Calculated properties

Task: estimate the GFN1-xTB (tight binding) result for wurtzite gallium(III) nitride [P6₃mc] ((0001) in-plane biaxial strain of +1.5%, no out-of-plane cell relaxation).
Answer: energy relative to the unstrained cell 4.193 meV/atom and mean in-plane stress, positive in tension 3.333 GPa

Q: What does GGA-PBE give for ordered CdS₀.₅Se₀.₅ [P4̄m2] (under biaxial strain of -2.4% in the (001) plane)?
A: The mean electron effective mass is 0.08 electron masses.

Q: What does LDA give for Ca₂Ti₂MnO₈ [C2/m]?
A: The calculated band gap is 1.86 eV.

Task: estimate the HSE06@PBE result for ordered TlGaSe₀.₅Te₁.₅ [Fmm2] (under uniaxial strain of +1.5% in the [100] direction, other dimensions fixed) (remark: doubtful: the k-points may have missed a band edge, or a crossing of bands).
Answer: calculated band gap 0.68 eV